First-principles data

formula & case & theory & remark & ΔH(298 K) relative to separated reactants [kJ mol⁻¹] \\
\hline
product complex of the gas-phase ligand exchange Rh(EtCp)(cod) + AlH3 → RhH(cod) + AlH2(EtCp) & singlet; cod: 1,5-cyclooctadiene & r²SCAN-D4//ωB97X-D3(BJ) & not checked against measurements & -102.0 \\